{"formula": "one F atom replacing one O atom in amorphous In-Ga-Zn oxide (In:Ga:Zn atomic ratio 1:2:1)", "case": "O site with d(O–Ga) = 1.84 Å, d(O–Zn) = 1.92 Å, d(O–In) = 2.10 Å in the defect-free cell", "xc": "HISS", "remark": "a learned potential made the glass; not checked against measurements; one site in one model", "O-vacancy filling reaction energy vs. ½F2 (q_empty = 0, q_filled = +1, E_F at CBM, favorable below zero) [eV]": -4.52, "O-vacancy filling reaction energy vs. ½F2 (q_empty = +2, q_filled = +1, E_F at CBM, favorable below zero) [eV]": -5.06}
{"formula": "one Cl atom replacing one O atom in amorphous In-Ga oxide (In:Ga atomic ratio 1:2)", "case": "mean across sites", "xc": "DFT (r2SCAN)", "remark": "a learned potential made the glass; not checked against measurements", "O-vacancy filling reaction energy vs. ½Cl2 (q_empty = 0, q_filled = +1, E_F at CBM, favorable below zero) [eV]": -1.97, "O-vacancy filling reaction energy vs. ½Cl2 (q_empty = +2, q_filled = +1, E_F at CBM, favorable below zero) [eV]": -1.72}
{"formula": "one N atom replacing one O atom in amorphous In-Ga-Zn oxide (In:Ga:Zn atomic ratio 3:1:1)", "case": "O site, defect-free cell: d(O–Ga) = 1.86 Å, d(O–Zn) = 2.06 Å, d(O–In) = 2.34, 2.48 Å", "xc": "HISS", "remark": "a learned potential made the glass; not checked against measurements, and a related check on crystals missed; one site in one model", "O-vacancy filling reaction energy vs. ½N2 (q_empty = 0, q_filled = -1, E_F at CBM, favorable below zero) [eV]": -0.06, "O-vacancy filling reaction energy vs. ½N2 (q_empty = +2, q_filled = -1, E_F at CBM, favorable below zero) [eV]": 1.42}
{"formula": "one F atom replacing one O atom in amorphous In-Ga-Zn oxide (In:Ga:Zn atomic ratio 2:1:3)", "case": "original O-site coordination: 1 Ga + 2 Zn at 1.78, 1.88 and 1.97 Å, respectively", "xc": "DFT (r2SCAN)", "remark": "a learned potential made the glass; not checked against measurements; one site in one model", "O-vacancy filling reaction energy vs. ½F2 (q_empty = 0, q_filled = +1, E_F at CBM, favorable below zero) [eV]": -4.52, "O-vacancy filling reaction energy vs. ½F2 (q_empty = +2, q_filled = +1, E_F at CBM, favorable below zero) [eV]": -4.25}
{"formula": "one N atom replacing one O atom in amorphous In-Ga-Zn oxide (In:Ga:Zn atomic ratio 2:1:2)", "case": "O site originally coordinated by Ga (1.82 Å) and three In (2.17, 2.27 and 2.31 Å)", "xc": "DD-PBE0", "remark": "a learned potential made the glass; not checked against measurements, and a related check on crystals missed; one site in one model", "O-vacancy filling reaction energy vs. ½N2 (q_empty = 0, q_filled = -1, E_F at CBM, favorable below zero) [eV]": -0.66, "O-vacancy filling reaction energy vs. ½N2 (q_empty = +2, q_filled = -1, E_F at CBM, favorable below zero) [eV]": -1.38}
{"formula": "Cl on O's site in amorphous In-Ga oxide (In:Ga = 1:5)", "case": "at an O site originally bonded to Ga at 1.85 Å, Ga at 1.86 Å, In at 2.18 Å", "xc": "hybrid DFT (HSE06)", "remark": "a learned potential made the glass; not checked against measurements; one site in one model", "O-vacancy filling reaction energy vs. ½Cl2 (q_empty = 0, q_filled = +1, E_F at CBM, favorable below zero) [eV]": -1.24, "O-vacancy filling reaction energy vs. ½Cl2 (q_empty = +2, q_filled = +1, E_F at CBM, favorable below zero) [eV]": -3.00}
{"formula": "F on O's site in amorphous In-Ga-Zn oxide (In:Ga:Zn = 1:1:2)", "case": "at an O site originally bonded to Zn at 1.98 Å, In at 2.11 Å, Zn at 2.13 Å, In at 2.21 Å", "xc": "DFT (r2SCAN)", "remark": "a learned potential made the glass; not checked against measurements; one site in one model", "O-vacancy filling reaction energy vs. ½F2 (q_empty = 0, q_filled = +1, E_F at CBM, favorable below zero) [eV]": -4.52, "O-vacancy filling reaction energy vs. ½F2 (q_empty = +2, q_filled = +1, E_F at CBM, favorable below zero) [eV]": -4.83}
{"formula": "substitutional nitrogen impurity (N_O) in low-density (4.75 g cm⁻³) amorphous InGaZnO4", "case": "O site, pre-defect nearest-neighbor distances 1.84 Å (Ga), 2.02 Å (Ga), 2.25 Å (In), 2.35 Å (Zn)", "xc": "DFT (r2SCAN)", "remark": "a learned potential made the glass; not checked against measurements, and a related check on crystals missed; one site in one model", "O-vacancy filling reaction energy vs. ½N2 (q_empty = 0, q_filled = -1, E_F at CBM, favorable below zero) [eV]": -0.27}
{"formula": "one Cl atom replacing one O atom in amorphous In-Ga-Zn oxide (In:Ga:Zn atomic ratio 2:3:1)", "case": "O site, d(O–Ga) = 1.94, 2.06 Å and d(O–In) = 2.23, 2.37 Å in the pristine structure", "xc": "HSE06 (relaxed in HSE06)", "remark": "a learned potential made the glass; not checked against measurements; one site in one model", "O-vacancy filling reaction energy vs. ½Cl2 (q_empty = 0, q_filled = +1, E_F at CBM, favorable below zero) [eV]": -1.78, "O-vacancy filling reaction energy vs. ½Cl2 (q_empty = +2, q_filled = +1, E_F at CBM, favorable below zero) [eV]": -1.83}
{"formula": "one Cl atom replacing one O atom in amorphous In-Zn oxide (In:Zn atomic ratio 2:1)", "case": "on a fourfold-coordinated O site with In (2.11, 2.14, 2.16 Å) and Zn (2.39 Å) neighbors in the pristine host", "xc": "HSE06 (relaxed in HSE06)", "remark": "a learned potential made the glass; not checked against measurements; one site in one model", "O-vacancy filling reaction energy vs. ½Cl2 (q_empty = 0, q_filled = +1, E_F at CBM, favorable below zero) [eV]": -2.20, "O-vacancy filling reaction energy vs. ½Cl2 (q_empty = +2, q_filled = +1, E_F at CBM, favorable below zero) [eV]": -0.36}
{"formula": "N on O's site in amorphous In-Zn oxide (In:Zn = 1:2)", "case": "at an O site originally bonded to Zn at 1.88 Å, In at 2.03 Å, In at 2.05 Å", "xc": "DD-PBE0", "remark": "a learned potential made the glass; not checked against measurements, and a related check on crystals missed; one site in one model", "O-vacancy filling reaction energy vs. ½N2 (q_empty = 0, q_filled = -1, E_F at CBM, favorable below zero) [eV]": 0.76, "O-vacancy filling reaction energy vs. ½N2 (q_empty = +2, q_filled = -1, E_F at CBM, favorable below zero) [eV]": -0.90}
{"formula": "one F atom replacing one O atom in amorphous In-Ga-Zn oxide (In:Ga:Zn atomic ratio 4:1:1)", "case": "O site originally coordinated by two Ga at 1.85 and 1.87 Å and one In at 2.13 Å", "xc": "HSE06 (relaxed in HSE06)", "remark": "a learned potential made the glass; not checked against measurements; one site in one model", "O-vacancy filling reaction energy vs. ½F2 (q_empty = 0, q_filled = +1, E_F at CBM, favorable below zero) [eV]": -4.39, "O-vacancy filling reaction energy vs. ½F2 (q_empty = +2, q_filled = +1, E_F at CBM, favorable below zero) [eV]": -3.81}
{"formula": "N on O's site in amorphous In-Ga-Zn oxide (In:Ga:Zn = 5:1:3)", "case": "mean over sites", "xc": "HISS", "remark": "a learned potential made the glass; not checked against measurements, and a related check on crystals missed; the sites that gave a value needn't be typical", "O-vacancy filling reaction energy vs. ½N2 (q_empty = 0, q_filled = -1, E_F at CBM, favorable below zero) [eV]": 0.15, "O-vacancy filling reaction energy vs. ½N2 (q_empty = +2, q_filled = -1, E_F at CBM, favorable below zero) [eV]": -0.01}
{"formula": "one F atom replacing one O atom in amorphous In-Ga-Zn oxide (In:Ga:Zn atomic ratio 3:1:2)", "case": "original O-site coordination: 1 Ga + 2 In at 1.80, 2.07 and 2.24 Å, respectively", "xc": "HISS", "remark": "a learned potential made the glass; not checked against measurements; one site in one model", "O-vacancy filling reaction energy vs. ½F2 (q_empty = 0, q_filled = +1, E_F at CBM, favorable below zero) [eV]": -4.58, "O-vacancy filling reaction energy vs. ½F2 (q_empty = +2, q_filled = +1, E_F at CBM, favorable below zero) [eV]": -4.65}
{"formula": "one Cl atom replacing one O atom in amorphous In-Ga oxide (In:Ga atomic ratio 3:1)", "case": "mean across sites", "xc": "HISS", "remark": "a learned potential made the glass; not checked against measurements; the sites that gave a value needn't be typical", "O-vacancy filling reaction energy vs. ½Cl2 (q_empty = 0, q_filled = +1, E_F at CBM, favorable below zero) [eV]": -1.76}
{"formula": "one Cl atom replacing one O atom in amorphous In-Ga-Zn oxide (In:Ga:Zn atomic ratio 1:3:6)", "case": "O site with d(O–Ga) = 1.83 Å, d(O–Zn) = 2.04 Å, d(O–In) = 2.13 Å in the defect-free cell", "xc": "HISS", "remark": "a learned potential made the glass; not checked against measurements; one site in one model", "O-vacancy filling reaction energy vs. ½Cl2 (q_empty = 0, q_filled = +1, E_F at CBM, favorable below zero) [eV]": -2.63, "O-vacancy filling reaction energy vs. ½Cl2 (q_empty = +2, q_filled = +1, E_F at CBM, favorable below zero) [eV]": -2.95}